Simulation summary

La18Ir3Co2Ni (P-1)
functional: PBEsol
average nearest-neighbor distance around Ni (CN = 6): 2.791 Å

Sr5Mg (P-62m)
functional: TM
density of electronic states g(E) within roughly 0.2 eV on either side of the Fermi level: 1.113 states/eV per atom

Ba4La3YTe8 (R-3m)
functional: HSE06
density of electronic states g(E) within roughly 0.4 eV on either side of the Fermi level: 0.412 states/eV per atom

SrRhNiGa2 (I-4m2), Cu_Rh, 1 in 5
functional: r2SCAN
energy of substitution: 1.4 eV

Ag3Cu2 (P4/nmm), (101) surface, 5.6 Å film
functional: HSE12
remark: doubtful
work function: 4.3 eV

Nb3Cu (P4/nmm), neutral Nb vacancy (next to 1 Cu and 13 Nb), 32-atom cell, Cu-rich
functional: r²SCAN+SOC
remark: doubtful: it includes the strain energy of another functional's geometry
defect formation enthalpy ΔHf: 3.0 eV

La2AuGa7 (P-4m2), Cu_Au, 1 in 4
functional: HISS
density of electronic states g(E) within roughly 0.4 eV on either side of the Fermi level: 0.207 states/eV per atom

MgLaIr2Ge2 (P-3m1)
functional: HSEsol
density of electronic states g(E) within roughly 0.4 eV on either side of the Fermi level: 0.357 states/eV per atom